Computed values

## 1T-HfTe2 (space group P-3m1), Cd substituting for Hf, 1 in 9
rVV10 results
electronic DOS in a window of about ±0.4 eV centered on the Fermi energy: 0.322 states/eV per atom

## D03 Fe3Ga
r2SCAN meta-GGA results
electronic DOS in a window of about ±0.4 eV centered on the Fermi energy: 0.737 states/eV per atom
near-E_F spin polarization: -52.20 %
largest single-site spin moment (m_max): 2.544 μB
experiment: ordered moment = 1.5 μB (for Fe, 298 K, site A)

## B2 ruthenium monoaluminide (space group Pm-3m), point defect Zr_Al, site fraction 1/16
DFT-LDA results
electronic DOS in a window of about ±0.4 eV centered on the Fermi energy: 0.761 states/eV per atom

## tetragonal Sc3RuAl2 (space group P4/mmm), neutral point defect Sc_Ru, simulation box of 24 atoms
GGA-PBEsol results
electronic DOS in a window of about ±0.4 eV centered on the Fermi energy: 0.592 states/eV per atom

## AlB2-type magnesium diboride (space group P6/mmm), point defect Bi_Mg, 4.17% Bi-doped
HSEsol results
electronic DOS in a window of about ±0.4 eV centered on the Fermi energy: 0.178 states/eV per atom

## Ti4CrN4 (space group I4/m)
mBEEF results
electronic DOS in a window of about ±0.4 eV centered on the Fermi energy: 0.430 states/eV per atom
near-E_F spin polarization: -13.90 %
largest single-site spin moment (m_max): 2.358 μB

## trigonal Ag2Cu3Al2 (space group P3m1)
GGA-PBEsol results
electronic DOS in a window of about ±0.4 eV centered on the Fermi energy: 0.242 states/eV per atom

## orthorhombic Sr2Pd3AlSi4 (space group C222), point defect Ag_Pd (5-fold site), site fraction 1/9
HSE06 hybrid DFT results
electronic DOS in a window of about ±0.4 eV centered on the Fermi energy: 0.310 states/eV per atom

## monoclinic Pd3NiSi4 (space group Pm), neutral point defect V_Pd (site 2 of 3), simulation box of 32 atoms
GGA-PBEsol results
electronic DOS in a window of about ±0.4 eV centered on the Fermi energy: 0.290 states/eV per atom

## tetragonal LaSnSe (space group I4/mmm), neutral point defect Se_i, simulation box of 30 atoms
GGA-PBEsol results
electronic DOS in a window of about ±0.4 eV centered on the Fermi energy: 0.309 states/eV per atom

## cubic PdAl2 (space group Fm-3m), point defect Pt_Al, site fraction 1/32
HSE12s results
remark: doubtful
electronic DOS in a window of about ±0.4 eV centered on the Fermi energy: 0.312 states/eV per atom

## tetragonal Y3Si2 (space group P4/mbm), neutral point defect V_Y (6-fold site), simulation box of 30 atoms
r2SCAN meta-GGA results
electronic DOS in a window of about ±0.4 eV centered on the Fermi energy: 0.649 states/eV per atom

## Ba3InO (space group Pm-3m), N substituting for O, 25% N
HSE06 hybrid DFT results
electronic DOS in a window of about ±0.4 eV centered on the Fermi energy: 0.705 states/eV per atom

## orthorhombic CaAu2 (space group Imma)
OFR2 results
electronic DOS in a window of about ±0.4 eV centered on the Fermi energy: 0.326 states/eV per atom

## 1T-PtSe2 (space group P-3m1), Sn substituting for Se, 1 in 18
rMGGAC results
electronic DOS in a window of about ±0.4 eV centered on the Fermi energy: 0.102 states/eV per atom

## trigonal NbW3S5Te3 (space group P3m1), point defect As_S (site 3 of 5), site fraction 1/15
rev-vdW-DF2 results
remark: doubtful
electronic DOS in a window of about ±0.4 eV centered on the Fermi energy: 0.407 states/eV per atom

## hexagonal CaHfCu4Al2 (space group P-6m2), neutral point defect Ca_Hf, simulation box of 32 atoms
HSE06 hybrid DFT results
electronic DOS in a window of about ±0.4 eV centered on the Fermi energy: 0.352 states/eV per atom

## tetragonal Lu2Au2Sn (space group P42/mnm)
HSE06 hybrid DFT results
electronic DOS in a window of about ±0.4 eV centered on the Fermi energy: 0.300 states/eV per atom

## VMo (space group Pmmn), Ta substituting for V (next to 8 Mo and 6 V), 25% Ta
r²SCAN+D3(BJ)-ATM+SOC results
electronic DOS in a window of about ±0.4 eV centered on the Fermi energy: 0.801 states/eV per atom

## monoclinic MgNi4Al8 (space group C2/m), neutral point defect Ni_Al (10-fold site), simulation box of 26 atoms
r2SCAN meta-GGA results
electronic DOS in a window of about ±0.4 eV centered on the Fermi energy: 0.356 states/eV per atom

## Pt5Ni3 (space group P4/mmm), Cu substituting for Ni (site 2 of 2), 16.7% Cu
GGA-PBEsol results
electronic DOS in a window of about ±0.4 eV centered on the Fermi energy: 1.380 states/eV per atom
near-E_F spin polarization: -27.16 %
total spin magnetic moment of the cell: 6.478 μB
largest single-site spin moment (m_max): 0.793 μB

## rhombohedral Si6C (space group R3m), neutral point defect C_Si (site 5 of 12), simulation box of 42 atoms
HSE06 hybrid DFT results
electronic DOS in a window of about ±0.4 eV centered on the Fermi energy: 0.028 states/eV per atom

## Cu4Te2S (space group P21/m), neutral Cu vacancy (site 2 of 3), 28-atom cell
r2SCAN meta-GGA results
electronic DOS in a window of about ±0.4 eV centered on the Fermi energy: 0.500 states/eV per atom

## TaPtS2Se2 (space group P3m1), Fe substituting for Ta, 1 in 4
vdW-DF-cx results
electronic DOS in a window of about ±0.4 eV centered on the Fermi energy: 0.247 states/eV per atom

## tetragonal Ca2Au3InAl4 (space group P-4m2), neutral point defect In_Au (4-fold site), simulation box of 30 atoms
r2SCAN meta-GGA results
electronic DOS in a window of about ±0.4 eV centered on the Fermi energy: 0.381 states/eV per atom

## MoCu5 (space group R-3c), neutral Cu vacancy (next to 10 Cu and 2 Mo), 36-atom cell
r²SCAN+SOC results
electronic DOS in a window of about ±0.4 eV centered on the Fermi energy: 0.745 states/eV per atom

## tetragonal YPd5Te (space group P4/mmm)
OFR2 results
electronic DOS in a window of about ±0.4 eV centered on the Fermi energy: 0.371 states/eV per atom

## ZrAu6Ag (space group C2/m), neutral Au vacancy (next to 2 Ag, 8 Au and 2 Zr), 32-atom cell
GGA-PBEsol results
electronic DOS in a window of about ±0.4 eV centered on the Fermi energy: 0.419 states/eV per atom

## Nb7Ru (space group I4/mmm), neutral Ru vacancy, 32-atom cell
r²SCAN+D3(BJ)+SOC results
electronic DOS in a window of about ±0.4 eV centered on the Fermi energy: 0.932 states/eV per atom

## B2 nickel monoaluminide (space group Pm-3m), point defect Zn_Al, 12.5% Zn-doped
GGA-PBEsol results
electronic DOS in a window of about ±0.4 eV centered on the Fermi energy: 0.475 states/eV per atom

## monoclinic Au7AgIn2Sn2 (space group C2/m), point defect Sb_Sn, site fraction 1/4
HSE06 hybrid DFT results
remark: doubtful
electronic DOS in a window of about ±0.4 eV centered on the Fermi energy: 0.283 states/eV per atom

## stannite Cu2MnGeSe4
r2SCAN meta-GGA results
electronic DOS in a window of about ±0.4 eV centered on the Fermi energy: 0.078 states/eV per atom
near-E_F spin polarization: 25.21 %
largest single-site spin moment (m_max): 4.406 μB